Computed values

Within r²SCAN, Mn₂Ta (space group Fd3̄m) is found to have a Ta 5d PDOS at E_F (states/eV/Ta atom) of 0.77 and a Mn 3d PDOS at E_F (states/eV/Mn atom) of 0.77.
Within r²SCAN, CsNpOsO6 (space group Imma) is found to have an E_hull of 0.0 meV atom⁻¹, a cohesive energy (E_coh) of 5.57 eV per atom, a density ρ of 7.30 g cm⁻³ and a formation energy with SOC of -2.245 eV per atom.
Within r²SCAN, Sc6Si5 (space group Ibam) is found to have a ⟨ε_2^inter⟩ (800–2500 nm) of 29.
Pt₆RhZr (space group P4/mmm) was studied in r²SCAN, where its imaginary part of the dielectric constant due to interband transitions at 0.5 eV equals 97, its imaginary part of the dielectric constant due to interband transitions at 0.75 eV equals 77, its imaginary part of the dielectric constant due to interband transitions at 1 eV equals 42, its imaginary part of the dielectric constant due to interband transitions at 1.25 eV equals 30, its imaginary part of the dielectric constant due to interband transitions at 1.5 eV equals 29 and its imaginary part of the dielectric constant due to interband transitions at 2 eV equals 36.
Within r²SCAN, Y4GaPS2 (space group P2/m) is found to have an imaginary part of the dielectric constant due to interband transitions at 3 eV of 7.7 and an imaginary part of the dielectric constant due to interband transitions at 5 eV of 6.6.
BiGaO4 (space group Cmmm) was studied in r²SCAN, where its elastic constant C44 equals 102 GPa, its elastic constant C55 equals 63.5 GPa and its elastic constant C66 equals 37.1 GPa.
Within r²SCAN, Ac₂O₂S (space group P3̄m1) is found to have an average volume of actinium atoms by Bader partitioning of 23.2 Å3, an average volume of oxygen atoms by Bader partitioning of 16.5 Å3 and an average volume of sulfur atoms by Bader partitioning of 31.3 Å3.
Within HSE06, Ni(IO₃)₂·2H₂O (space group Pbca) is found to have a calculated smallest direct band-gap energy E_g,dir of 3.82 eV and a calculated band gap with SOC of 3.74 eV.